Computed values

Calculations on AuAsTe4 (space group C2/m, monoclinic) (uniaxial [100] strain of -0.75%) with hybrid DFT (HSE06) yield a mean density of states in a window of roughly ±0.2 eV centred on E_F of 0.457 states/eV per atom.
Calculations on Rh (space group P63/mmc) (+2% biaxial strain in the (0001) plane) with r2SCAN+SOC yield a mean density of states in a window of roughly ±0.2 eV centred on E_F of 1.523 states/eV per atom, a mean Fermi velocity ⟨v_F⟩ of 3.889 10⁵ m/s, an energy difference ΔE with respect to the unstrained lattice of 18.13 meV per atom and an avg. in-plane stress (+ = tension) of 9.836 GPa.
With TPSS, we obtain for CuAl (space group P42/mmc, tetragonal) (remark: doubtful) a mean density of states in a window of roughly ±0.2 eV centred on E_F of 0.264 states/eV per atom.
Calculations on LaCu2HgSi (space group I4mm, tetragonal) with r2SCAN+SOC yield a mean density of states in a window of roughly ±0.2 eV centred on E_F of 0.449 states/eV per atom.
With DFT (LDA), we obtain for PtCu2 (space group P-62m, hexagonal) a mean density of states in a window of roughly ±0.2 eV centred on E_F of 0.454 states/eV per atom.
Calculations on ordered WSi0.5Ge1.5 (space group Amm2, orthorhombic) with r2SCAN-L yield a mean density of states in a window of roughly ±0.2 eV centred on E_F of 0.204 states/eV per atom.
Calculations on Ru2CoAl4 (space group R-3m, rhombohedral) with rev-vdW-DF2 yield a mean density of states in a window of roughly ±0.2 eV centred on E_F of 0.517 states/eV per atom.
With DFT (r2SCAN), we obtain for MnGa (space group Cmcm) a mean density of states in a window of roughly ±0.2 eV centred on E_F of 0.538 states/eV per atom, a mean Fermi velocity ⟨v_F⟩ of 5.119 10⁵ m/s, a spin polarization near the Fermi level of -46.02 % and a highest spin magnetic moment among all atomic sites of 3.567 μ_B.